bare m-ZrO2(-111) surface, surface O atom (bonded to 2 Zr, and to C of the adsorbate; 0.1 Å above the adsorbate-free surface's top heavy atom) beside intact adsorbed CoCp(CO)2, areal coverage of 0.75 per square nanometer; r2SCAN+rVV10; length of the shortest oxygen–zirconium bond: 2.14 Å; longest O–Zr bond length: 2.36 Å; d(O–C_ads): 1.34 Å